Calculated properties

Compound, Space group, Functional, V/N [Å³ per atom]
PtIrW, Pnma, r²SCAN, 14.9
FeSi₄P₄, P1, r²SCAN, 15.9
YLiRb₂Cl₆, Fm3̄m, r2SCAN+rVV10, 26.9
Bi₂CuLa, P4/nmm, r²SCAN, 26.9